DFT results

HfPdGeSi [Pmn2₁]
functional: hybrid DFT (HSE06)
theoretical energy gap: 0.00 eV

ordered AgAl₀.₅In₀.₅ [R3m]
functional: hybrid DFT (HSE06)
electronic DOS in a window of about ±0.2 eV centered on the Fermi energy: 0.279 states/eV per atom
mean Fermi velocity ⟨v_F⟩: 13.05 10⁵ m/s

InGa4As2Sb3 [R3m], +1.5% uniaxial strain along [0001]
functional: HISS
remark: doubtful
theoretical energy gap: 0.40 eV

TaMoCN [Imm2]
functional: hybrid DFT (HSE06)
remark: doubtful: it includes the strain energy of another functional's geometry
ΔE_f: -0.69 eV/atom

GaAl₆As₅P₂ [R3m]
functional: DFT (r2SCAN)
mass per unit volume: 3.575 g/cc
average nearest-neighbor distance: 2.418 Å
unit-cell parameter a: 3.973 Å
unit-cell parameter c: 68.12 Å
mean distance between the phosphorus site and the 4 closest atoms: 2.401 Å

Sr₂LaFeRu₂O₉ [P-3m1]
functional: DFT (PBEsol)
mean atomic volume: 12.0 Å3/atom

SrMoF6 [P312]
functional: DFT-LDA
remark: without LO-TO splitting
ω_max(Γ): 633 cm^-1

Zr₂TaNb₅S₁₂ [P1]
functional: r²SCAN+rVV10
remark: doubtful: it includes the strain energy of another functional's geometry
ΔE_f: -1.36 eV/atom

NaLi₃Be₂S₄ [Cm]
functional: HISS
mean atomic volume: 15.6 Å3/atom

TiPt₂S₃Se₃ [P3m1], (0001) in-plane biaxial strain of -1.5%
functional: rVV10
lowest ω_opt(Γ) (< 0 if imaginary): 20.38 cm^-1

HgHf₂Ti [P4/mmm]
functional: DFT-LDA
mean Fermi velocity ⟨v_F⟩: 2.960 10⁵ m/s

Ge₇C [Amm2], (001) in-plane biaxial strain of -0.8%
functional: DFT (r2SCAN)
remark: without LO-TO splitting
ω_max(Γ): 540 cm^-1